First-principles data

pristine (100) surface of TiN, MoCl5 adsorbed on a full inhibitor layer of octylphosphonic acid (bound by OctPO3H2 → PC8H18O3* + ½ H2; 5.0 per nm²), less one molecule per cell,, 1.78 nm² of surface per supercell / transition-state theory on r2SCAN+rVV10 (remark: not checked against measurements; each molecule is taken to wait as the bound ion; the adsorbed precursor is ionized, so this holds only at about one per cell; with estimated vibrations) / activation energy for molecular desorption from the Arrhenius equation at 400 °C 1.43 eV / log10 of the desorption prefactor of the molecularly adsorbed species in s⁻¹ at 400 °C 16.8 / decadic logarithm of the molecular desorption rate constant in s⁻¹ at 250 °C 3.0 / decadic logarithm of the molecular desorption rate constant in s⁻¹ at 400 °C 6.1 / decadic logarithm of the molecular desorption rate constant in s⁻¹ at 550 °C 8.1
a-HfO2 slab with 6.7 surface OH per nm², reaction O-[C3H9Si]* + HfCp(OMe)3 → O-Hf(C5H5)(OMe)2* + [C3H9Si]OMe (HfCp(OMe)3 = (cyclopentadienyl)trimethoxohafnium) at a full inhibitor layer of (dimethylamino)trimethylsilane (bound by SiMe3(NMe2) + H* → SiC3H9* + C2H7N; 2.5 per nm²), less one molecule per cell,, 1.19 nm² of surface per supercell / optB88-vdW//r2SCAN+rVV10 (remark: not checked against measurements; one patch of a glass that a learned potential made) / ΔE_r for forming the adsorbed products from the non-interacting reactants -1.30 eV / ΔE_rxn (separated reactants → separated products) -1.09 eV
pristine W(110), reaction [C4H9S]* + W(CO)6 → [C4H9S]W(CO)5* + CO at a full inhibitor layer of butanethiol (bound by BuSH → C4H9S* + ½ H2; 6.1 per nm²), less one molecule per cell,, 1.48 nm² surface unit cell, gas-phase pressure of 10 Pa / transition-state theory on optB88-vdW//r2SCAN+rVV10 (remark: not checked against measurements; from a constrained structure, not a true saddle; the reference layer relaxed to a lower form; the top may be a constrained point on the way into the layer; with estimated vibrations) / base-10 logarithm of the per-site net rate in s⁻¹ at 150 °C, assuming no competing reactions -18.8 / base-10 logarithm of the per-site net rate in s⁻¹ at 250 °C, assuming no competing reactions -15.9 / base-10 logarithm of the per-site net rate in s⁻¹ at 350 °C, assuming no competing reactions -13.9
Ru(0001), with a quarter layer of O in hcp hollows (2×2), reaction Hf(OtBu)4 → Hf(OtBu)3* + OtBu* (Hf(OtBu)4 = tetrakis(tert-butoxo)hafnium), 1.76 nm² cell, gas at 10 Pa / transition-state theory on rev-vdW-DF2//r2SCAN+rVV10 (remark: this method missed its lab check on sticking probabilities; includes a rearrangement of the surface; the saddle covers only part of the step; the saddle may be that of another motion) / Arrhenius activation energy referenced to the adsorbed state at 250 °C 0.30 eV / log10 of the surface reaction rate constant relative to the adsorbed state, k in s⁻¹, T = 250 °C 10.8 / log10 of the site-normalized forward reaction rate in s⁻¹ at 250 °C, treating the reaction as irreversible 4.0
pristine Cu(111), reaction HfCl4 → HfCl3* + Cl* at a full inhibitor layer of diethyl disulfide (bound by Et2S2 → 2 C2H5S*; 2.7 per nm²), 1.48 nm² of surface per supercell / rev-vdW-DF2//r2SCAN+rVV10 (remark: not checked against measurements; the inhibitors move aside, over an unknown barrier) / ΔE_r for forming the adsorbed products from the non-interacting reactants -0.14 eV
amorphous SiO2 with 4.1 OH per nm², reaction O-[C3H9Si]* + Cu(dmap)2 → O-Cu(dmap)* + [C3H9Si]dmap (Cu(dmap)2 = bis(1-dimethylamino-2-propoxo)copper) at a full inhibitor layer of (dimethylamino)trimethylsilane (bound by SiMe3(NMe2) + H* → SiC3H9* + C2H7N; 2.8 per nm²), 1.45 nm² cell, gas at 10 Pa / transition-state theory on optB88-vdW//r2SCAN+rVV10 (remark: not checked against measurements; an unconfirmed saddle; crowded by its periodic images; one patch of a glass that a learned potential made; the slab has a lower form; with estimated vibrations) / base-10 logarithm of the per-site net rate in s⁻¹ at 150 °C, assuming no competing reactions -23.8 / base-10 logarithm of the per-site net rate in s⁻¹ at 250 °C, assuming no competing reactions -20.3 / base-10 logarithm of the per-site net rate in s⁻¹ at 350 °C, assuming no competing reactions -17.8
β-Si3N4(0001) with 6.0 OH/nm² and 6.0 NH/nm², reaction O-H* + MoCl5 → O-MoCl4* + HCl at a full inhibitor layer of bis(dimethylamino)dimethylsilane (bound by SiMe2(NMe2)2 + H* → SiC4H12N* + C2H7N; 2.0 per nm²), 1.50 nm² surface unit cell, gas-phase pressure of 10 Pa / transition-state theory on r2SCAN+rVV10 (remark: not checked against measurements; the slab has a lower form; with estimated vibrations) / Arrhenius activation energy referenced to the adsorbed state at 400 °C 2.18 eV / log10(A / s⁻¹) for the reaction from the adsorbed state at 400 °C 12.2 / log10 of the surface reaction rate constant relative to the adsorbed state, k in s⁻¹, T = 400 °C -4.1 / log10 of the reaction probability per surface collision at 400 °C -16.9